At the ωB97M-V/SMD//B3LYP-D4 level, the second transition state in the aqueous cleavage of the Ta-O bond of TaO(OH)2-OTaO(OH)2 (a cluster model of Ta2O5) by HO2⁻ (keeping its O-O bond) (3 further explicit waters, etchant at 1 mol/L, a path on which the metal first binds the new group; at this point: H transfer) shows a Ta-O Wiberg bond order (bond to the leaving group) of 0.75.